Simulation summary

β-Mg₂P₂O₇
functional: r²SCAN
Pugh ratio (K/G): 1.85
longitudinal speed of sound: 8.43 km s⁻¹
transverse wave speed c_T: 4.72 km s⁻¹
mean sound velocity v_m: 5.26 km s⁻¹
Debye temperature: 711 K
κ_min: 2.1 W/m·K